Calculated properties

Q: What does PBE+D3 give for InTe in R3m?
A: The formation enthalpy is -0.36 eV atom⁻¹.
When InTe (I4/mcm) is measured, the formation enthalpy is -17.2 kcal/mol (298 K).

Task: estimate the DFT (PBE) result for rhombohedral MnGeSeTe in R3m (remark: not the ground state).
Answer: formation enthalpy -0.26 eV atom⁻¹

Task: estimate the SevenNet-0 (machine-learned potential) result for Nb3Ru8Al in R3m.
Answer: atomic volume 15.5 Å³ per atom

Q: What does DFT (PBE) give for cubic perovskite yttrium orthoaluminate in Pm-3m?
A: The bulk modulus K is 200 GPa.
As measured, YAlO3 (Pnma) has a bulk modulus of 192 GPa.

Task: estimate the DFT (PBEsol) result for tetragonal Mg2HfZrO6 in P4/mmm (remark: without LO-TO splitting).
Answer: maximum zone-center phonon frequency (no LO-TO splitting) 867 cm^-1

Q: What does DFT (PBEsol) give for cubic SRO?
A: The density of states N(E) averaged over approximately E_F ± 0.2 eV is 0.532 states/eV per atom, the electron spin polarization in an energy window around E_F is 6.81 % and the maximum local spin moment is 1.120 Bohr magnetons.
In the lab, SrRuO3 (perovskite, Pnma) shows an ordered moment of 1.4 μB (for Ru, neutron diffraction).

Q: What does r2SCAN meta-GGA give for tetragonal Ag3CuNi2Sn2 in P-4m2 (remark: doubtful: it includes the strain energy of another functional's geometry)?
A: The formation enthalpy is 0.09 eV atom⁻¹.

Task: estimate the r2SCAN meta-GGA result for Ba3GeSe4 in Pm-3m (remark: doubtful: it includes the strain energy of another functional's geometry).
Answer: formation enthalpy -1.64 eV atom⁻¹

Task: estimate the DFT (PBE) result for tetragonal Fe2IrPd in P4/mmm (+0.8% biaxial strain in the (001) plane).
Answer: atomic volume 13.7 Å³ per atom

Task: estimate the PET-OMat-S (machine-learned potential) result for hexagonal TaVCN in P-6.
Answer: bulk modulus K 278 GPa

Q: What does SevenNet-l3i5 (machine-learned potential) give for orthorhombic CaCuOSe in Pmmm?
A: The atomic volume is 18.7 Å³ per atom.

Task: estimate the rev-vdW-DF2 result for hexagonal Ge2Bi2Te5 in P-3m1 (-1.5% biaxial strain in the (0001) plane).
Answer: atomic volume 30.8 Å³ per atom

Q: What does DFT (PBE) give for orthorhombic BiSbSeTe2 in Imm2 (+0.75% uniaxial strain along [100])?
A: The cell parameter a is 4.477 Å, the unit cell dimension b is 6.283 Å, the lattice constant c is 22.34 Å, the volumetric mass density is 7.029 g/cc, the ⟨d_NN⟩ is 3.067 Å and the d_min(Sb–first shell) is 2.931 Å.

Q: What does MACE-MPA-0 (machine-learned potential) give for hexagonal TaNbIn2Se4 in P-6m2 (at 4.5 GPa)?
A: The atomic volume is 22.5 Å³ per atom.

Task: estimate the PET-OMat-S (machine-learned potential) result for hexagonal Ge3Si3N8 in P-6 (-3% biaxial strain in the (0001) plane).
Answer: strain-induced change in total energy 29.57 meV/atom and mean in-plane stress σ_∥ (positive = tensile) -13.77 GPa

Q: What does r²SCAN+rVV10 give for WMo3Te8 in Pmm2 (+0.8% biaxial strain in the (010) plane)?
A: The directional harmonic mean hole mass ⟨1/m_h*⟩⁻¹ is 1.278 m_0.

Task: estimate the DFT (PBE) result for monoclinic Pt5NiGe2Si2 in Cm (-2% biaxial strain in the (001) plane).
Answer: theoretical E_gap 0.00 eV

Task: estimate the HSE06 hybrid DFT result for orthorhombic HfZrGe2O8 in C222.
Answer: theoretical E_gap 4.75 eV

Task: estimate the DFT (PBEsol) result for monoclinic Ga2AlBP4 in Pm (-3% biaxial strain in the (001) plane).
Answer: theoretical lowest direct band-gap energy E_dir 0.551 eV

Task: estimate the WC result for rhombohedral CdZrN2 in R-3m.
Answer: m_e* 0.80 m_0

Q: What does DFT (PBE) give for ScHf2NbO8 in Cmm2 (remark: doubtful: it includes the strain energy of another functional's geometry)?
A: The formation enthalpy is -3.30 eV atom⁻¹.

Task: estimate the DFT (PBE) result for rhombohedral CdHg6Se2Te5 in R3m.
Answer: formation enthalpy -0.21 eV atom⁻¹

Task: estimate the SCAN result for a nanosheet of gallium telluride (GaTe) (on the lattice of GaSe).
Answer: ionization potential 4.51 eV

Task: estimate the GLLB-SC result for berlinite (AlPO4) in P3121 (-2.4% biaxial strain in the (11-20) plane, other dimensions held).
Answer: theoretical E_gap 10.09 eV
Measurements on unstrained AlPO4 (phase not stated) find an optical gap of 8.1 eV.